Simulation summary

At the r²SCAN+rVV10 level, As1 Cs1 Se2 (P21/c) shows a crystallographic density D_x of 4.20 g/cm³, an E_hull (compound itself excluded from the hull) of 44 meV per atom and an E_coh per atom of 3.03 eV per atom.
At the r²SCAN+rVV10 level, Br3 Cl3 Nb1 Rb1 (R3) shows a crystallographic density D_x of 3.71 g/cm³, an E_hull (compound itself excluded from the hull) of 15 meV per atom and an E_coh per atom of 3.54 eV per atom.
According to DFT-r2SCAN, Ba1 Mg4 Sb2 Si1 (R-3m) has a crystallographic density D_x of 3.73 g/cm³, an E_hull (compound itself excluded from the hull) of 19 meV per atom and an E_coh per atom of 2.99 eV per atom.
According to DFT-r2SCAN, B2O3 (Fdd2) has a crystallographic density D_x of 2.15 g/cm³, an E_hull (compound itself excluded from the hull) of 36 meV per atom and an E_coh per atom of 6.69 eV per atom. In the lab, B2O3 (amorphous) shows a density of 1.81 g/cm³ (298 K). In the lab, B2O3 (phase not stated) shows a cohesive energy of 6.467 eV per atom (heats of formation).
At the DFT-r2SCAN level, ScFeCoSn (F-43m) shows a crystallographic density D_x of 7.51 g/cm³, an E_hull (compound itself excluded from the hull) of 290 meV per atom, an E_coh per atom of 4.34 eV per atom and a N(E_F) of 0.83 per eV per atom.
According to DFT-r2SCAN, Sr2CaPN (Ima2) has a crystallographic density D_x of 3.59 g/cm³ and an E_coh per atom of 3.86 eV per atom.
At the DFT-r2SCAN level, Si3P2 (P3m1) shows a crystallographic density D_x of 2.29 g/cm³, an E_hull (compound itself excluded from the hull) of 42 meV per atom and an E_coh per atom of 4.26 eV per atom.
According to r²SCAN+rVV10, F6 In2 Si1 (P-3m1) has a crystallographic density D_x of 4.62 g/cm³, an E_hull (compound itself excluded from the hull) of 15 meV per atom and an E_coh per atom of 4.48 eV per atom.
At the DFT-PBEsol level, Ga1 Li1 Y2 (Fm-3m) shows a crystallographic density D_x of 4.67 g/cm³ and a N(E_F) of 0.71 per eV per atom.
At the DFT-r2SCAN level, Ca1 Cs4 F6 (R-3) shows a crystallographic density D_x of 4.06 g/cm³ and an E_coh per atom of 4.14 eV per atom.
At the r²SCAN+rVV10 level, B3 Cd2 O9 Ta1 (C2/c) shows a crystallographic density D_x of 6.04 g/cm³, an E_hull (compound itself excluded from the hull) of 40 meV per atom and an E_coh per atom of 6.12 eV per atom.
At the DFT-r2SCAN level, As1 Nb1 (I41md) shows a crystallographic density D_x of 7.92 g/cm³, an E_hull (compound itself excluded from the hull) of -107 meV per atom, an E_coh per atom of 5.44 eV per atom and a N(E_F) of 0.06 per eV per atom. Measurements on it find a density of 7.93 g/cm³ (tetragonal).
According to DFT-r2SCAN, Br1 Ca1 N6 Rb1 (Cmmm) has a crystallographic density D_x of 2.15 g/cm³, an E_hull (compound itself excluded from the hull) of 141 meV per atom and an E_coh per atom of 4.18 eV per atom.
At the DFT-r2SCAN level, F1 O2 V1 (P1) shows a crystallographic density D_x of 3.40 g/cm³, an E_hull (compound itself excluded from the hull) of -4 meV per atom and an E_coh per atom of 5.45 eV per atom.
According to r²SCAN+rVV10, Bi1 In1 (Pm-3m) has a crystallographic density D_x of 9.43 g/cm³, an E_coh per atom of 2.51 eV per atom and a N(E_F) of 0.52 per eV per atom.
At the DFT-r2SCAN level, Ba2 H6 Pd1 (Fmmm) shows a crystallographic density D_x of 4.66 g/cm³, an E_hull (compound itself excluded from the hull) of 46 meV per atom and an E_coh per atom of 2.99 eV per atom.
At the r²SCAN+rVV10 level, K3 Nb1 Se4 (Pnma) shows a crystallographic density D_x of 3.43 g/cm³, an E_hull (compound itself excluded from the hull) of -99 meV per atom and an E_coh per atom of 3.86 eV per atom.
According to optB86b-vdW, Cl2 Nb1 Se2 Ta1 (Pmn21) has a crystallographic density D_x of 6.68 g/cm³ and an E_hull (compound itself excluded from the hull) of 26 meV per atom.
At the DFT-PBEsol level, As1 B1 S4 (I-4) shows a crystallographic density D_x of 2.97 g/cm³.
According to r²SCAN+rVV10, Au1 Br1 I2 (P-421m) (without spin polarization) has a crystallographic density D_x of 6.43 g/cm³ and an E_coh per atom of 2.12 eV per atom.
According to DFT-PBEsol, Ca1 Mg3 Ni2 (P6/mmm) has a crystallographic density D_x of 3.34 g/cm³ and a N(E_F) of 0.52 per eV per atom.
According to r²SCAN+rVV10, Ag1 Te2 Y1 (R-3m) has a crystallographic density D_x of 6.50 g/cm³, an E_hull (compound itself excluded from the hull) of 61 meV per atom and an E_coh per atom of 4.14 eV per atom. Experimentally, Ag1 Te2 Y1 (trigonal, CuScS2 type, P3m1) has a density of 6.6 g/cm³ (X-ray).
At the r²SCAN+rVV10 level, As1 Se2 Tl1 (R-3m) shows a crystallographic density D_x of 7.18 g/cm³, an E_hull (compound itself excluded from the hull) of 42 meV per atom and an E_coh per atom of 2.95 eV per atom.
According to DFT-r2SCAN, O13 Si7 (P21) has a crystallographic density D_x of 2.17 g/cm³, an E_hull (compound itself excluded from the hull) of 44 meV per atom and an E_coh per atom of 6.38 eV per atom.
At the DFT-r2SCAN level, Li2Mg4S5 (P-3m1) shows a crystallographic density D_x of 2.43 g/cm³, an E_hull (compound itself excluded from the hull) of 17 meV per atom and an E_coh per atom of 3.87 eV per atom.
At the DFT-r2SCAN level, Os1 S1 Sb1 (P21/c) shows a crystallographic density D_x of 10.21 g/cm³, an E_hull (compound itself excluded from the hull) of -56 meV per atom and an E_coh per atom of 4.87 eV per atom. As measured, Os1 S1 Sb1 (P21/c) has a density of 10.35 g/cm³ (arsenopyrite type, 298 K, X-ray density).
According to DFT-PBEsol, Ca1 Co2 Y2 (R-3m) has a crystallographic density D_x of 4.38 g/cm³ and a N(E_F) of 1.15 per eV per atom.
At the DFT-r2SCAN level, H3 Na2 Pt1 (Immm) shows a crystallographic density D_x of 5.36 g/cm³, an E_coh per atom of 2.87 eV per atom and a N(E_F) of 0.099 per eV per atom.
According to r²SCAN+rVV10, Al1 Li1 Po2 (P-4m2) has a crystallographic density D_x of 5.84 g/cm³, an E_hull (compound itself excluded from the hull) of 25 meV per atom and an E_coh per atom of 3.09 eV per atom.
At the DFT-r2SCAN level, PbAcCuS3 (Cmcm) shows a crystallographic density D_x of 6.60 g/cm³, an E_hull (compound itself excluded from the hull) of 67 meV per atom and an E_coh per atom of 4.47 eV per atom.
According to DFT (LDA), ZrTe3 (P21/m) has a crystallographic density D_x of 7.19 g/cm³ and a N(E_F) of 0.30 per eV per atom. Experimentally, it has a density of 6970 kg/m³.
According to DFT-r2SCAN, RbNbS2 (P63/mmc) has a crystallographic density D_x of 4.74 g/cm³, an E_hull (compound itself excluded from the hull) of 61 meV per atom and an E_coh per atom of 4.61 eV per atom.